Simulation summary

When a neutral Ta interstitial in Ta2W2Mo3P7 (P3m1) (56-atom cell, from the pure elements) is calculated with DFT (PBEsol), the E_f is 6.52 eV.

When Pd_Ru (next to 8 Al, 2 Co, 1 Ni and 3 Ru) in Ru3CoNi2Al6 (Amm2, No. 38) (1 in 6) is calculated with hybrid DFT (HSE06), the substitution energy E_sub is -0.30 eV.

We ran HISS on Sr2CuAgZn (Cm) and found that its theoretical band gap is 0.00 eV.

When Ba2CaRuO6 (Fm-3m) is calculated with DFT (r2SCAN) (remark: not the ground state), the unit-cell parameter a is 8.343 Å.

When Ta_Nb in Ti2NbB4 (Immm, No. 71) (1 in 5) is calculated with hybrid DFT (HSE06), the substitution energy E_sub is 0.01 eV.

When the LaYPd2In4(010) surface (Amm2, No. 38) (11.4 Å film) is calculated with DFT (PBEsol), the surface formation energy is 1.16 J m-2.

When Sb_N (site 1 of 2) in Al6N2P3As (Cm, No. 8) (1 in 6) is calculated with SCAN+rVV10, the theoretical widest band gap in the vicinity of the Fermi level is 0.625 eV and the theoretical HOMO-LUMO energy gap ΔE_HL is 0.625 eV.

We ran hybrid DFT (HSE06) on CrRu3 (P6_3/mmc, No. 194) and found that its E_f is 0.32 eV atom⁻¹.

When Sb_Ge (site 1 of 2) in CuInGe2O6 (R3, No. 146) (1 in 8) is calculated with DFT (PBEsol) (remark: doubtful: the cell isn't fully relaxed), the electronic density of states near the Fermi level (within about 0.4 eV) is 0.330 states/eV per atom.

When Np2NSb (R-3m) is calculated with MACE-MPA-0 (machine-learned potential) (remark: without LO-TO splitting), the ω_max(Γ) is 316 1/cm.

When Sc4As3Te (P6_3/mmc, No. 194) is calculated with hybrid DFT (HSE06), the electronic density of states near the Fermi level (within about 0.4 eV) is 0.244 states/eV per atom.

We ran DFT (r2SCAN) on Ru_Fe (6-fold site) in La2Fe3 (P-3m1, No. 164) (1 in 18) and found that its substitution energy E_sub is -0.35 eV.

When the (100) surface of Mg2CdZn2Se5 (I-4m2) (6.2 Å film) is calculated with r2SCAN+D4, the surface formation energy is 0.57 J m-2.

When a (010) surface slab of Ti3Ir2NiIn2Al (about 13 Å thick (on the ordered crystal's own axes)) is calculated with DFT (LDA), the WF is 4.29 eV.

When Nb_Mo in Mo2CSi (P-6m2, No. 187) (1 in 18) is calculated with HSEsol, the electronic density of states near the Fermi level (within about 0.4 eV) is 0.361 states/eV per atom.

We ran optPBE-vdW on V_As (q = 0) (site 3 of 5) in Al7P2As5 (Cm, No. 8) (42-atom cell) and found that its total spin moment per cell is 0.997 Bohr magnetons and its maximum spin magnetic moment on a single atom is 0.046 Bohr magnetons.

We ran hybrid DFT (HSE06) on V substituting for Ta in TaCoSi (F-43m) (1 in 8) (remark: doubtful: it includes the strain energy of another functional's geometry) and found that its substitution energy E_sub is 0.49 eV.

When the FePdSb4(010) surface (P2_1/c, No. 14) (6.4 Å film) is calculated with PBEsol+DMFT, the maximum long-time d-shell magnetic moment in the paramagnetic phase is 0.703 Bohr magnetons, the largest equal-time local magnetic moment of any d shell is 1.794 Bohr magnetons and the quasiparticle mass renormalization is 1.596.

When I_i (q = 0) in Y6RuI10 (P-1, No. 2) (34-atom cell) is calculated with hybrid DFT (HSE06), the total spin moment per cell is 1 Bohr magnetons and the maximum spin magnetic moment on a single atom is 0.233 Bohr magnetons.

When Zn_Al (site 2 of 2) in BaAl4O7 (C2/c, No. 15) (1 in 8) is calculated with hybrid DFT (HSE06), the theoretical widest band gap in the vicinity of the Fermi level is 4.282 eV, the theoretical HOMO-LUMO energy gap ΔE_HL is 0.000 eV, the total spin moment per cell is 1 Bohr magnetons and the maximum spin magnetic moment on a single atom is 0.244 Bohr magnetons.

When Ca_Ag (q = 0) (site 2 of 5) in Ca2Ag7Al3 (P2/m, No. 10) (24-atom cell) is calculated with DFT (r2SCAN), the average outward breathing displacement of the defect's nearest neighbours is 0.099 Å and the largest host-atom relaxation distance is 0.227 Å.

When V_Al (q = 0) in Ag2AlTe3 (Cc, No. 9) (36-atom cell) is calculated with AM05, the electronic density of states near the Fermi level (within about 0.4 eV) is 0.542 states/eV per atom.

We ran DFT (r2SCAN) on In4AlN5 (I-4m2) and found that its theoretical widest band gap in the vicinity of the Fermi level is 0.395 eV and its theoretical HOMO-LUMO energy gap ΔE_HL is 0.395 eV.

We ran SG4 on a neutral Zr vacancy in HfZr2B6 (P-31m) (27-atom cell) and found that its electronic density of states near the Fermi level (within about 0.4 eV) is 0.184 states/eV per atom.

When Zn3STe2 (Imm2, No. 44) is calculated with DFT (PBEsol), the average volume per atom is 24.7 A^3/atom.

When Ga5Al3Sb8 (Cm, No. 8) is calculated with DFT (r2SCAN), the unit-cell parameter a is 7.536 Å, the length of lattice vector b is 4.351 Å and the c-axis length is 28.49 Å.

We ran SOGGA on Rh5Pt2 (I4/mmm, No. 139) (remark: doubtful: it includes the strain energy of another functional's geometry) and found that its E_f is 0.00 eV atom⁻¹.

We ran r2SCAN+rVV10 on CaTlTeI (R3m, No. 160) and found that its electron effective mass is 0.96 mₑ.

When CdHfO3 (R-3) is calculated with HSE06+BSE, the optical reflectance for 589 nm light is 13.90 % and the refractive index at a wavelength of 589 nm is 2.189.

When the (110) surface of CoNiCu3Al5 (P4mm) (4.1 Å film) is calculated with hybrid DFT (HSE06), the theoretical band gap is 0.00 eV.

When the InGa3N2As2(010) surface (Cm, No. 8) (7.2 Å film) is calculated with DFT (LDA), the E_vac − E_CBM is 4.56 eV.

When Eu2RuH6 (Fm-3m, No. 225) is calculated with EV93, the magnetic moment per atom is 1.56 μB/atom.